DFT results

We ran r2SCAN-L on PdMnLa₄N₄ (space group #65) and found that its DOS within ~0.2 eV of EF is 0.219 states/eV per atom, its DOS spin polarization near EF is -23.28 % and its maximum local spin moment is 3.390 μ_B.